r2SCAN+SOC run on beta-B₂Mo, Ga-on-Mo substitution (Ga_Mo), substituted fraction x = 1/8 finished: density of states within about 0.4 eV of the Fermi energy = 0.225 states/eV per atom
DFT (PBEsol) run on Sc₄HfTiO₁₀ (scandium hafnium titanium oxide) (space group Cm), neutral Ti-on-Sc antisite (Ti_Sc) (site 2 of 4), relative to the pure elements, supercell of 48 atoms finished: energy of formation = 1.96 eV
DFT (PBEsol) run on Li₅ReN₄ (lithium rhenium nitride) (space group Pmmn) finished: energy at which optical absorption first reaches 10 per micrometre = 3.276 eV, reflectance R at λ = 589 nm = 20.10 %, refractive index n (λ = 589 nm) = 2.625, 589 nm extinction coefficient = 0.000, refractive index n (λ = 193 nm) = 2.403, 193 nm extinction coefficient = 1.020
r2SCAN meta-GGA run on ScNi2Zn10 (space group P-1), neutral Zn vacancy (site 5 of 6), 26-atom cell finished: density of states within about 0.4 eV of the Fermi energy = 0.412 states/eV per atom